Simulation summary

Compound & Symmetry & System & Method & Density of states within about 0.2 eV of the Fermi level [states/eV per atom] \\
\hline
Ta2RuPt & I4/mmm & (100) surface, 4.0 Å film & GGA-PBEsol & 1.141 \\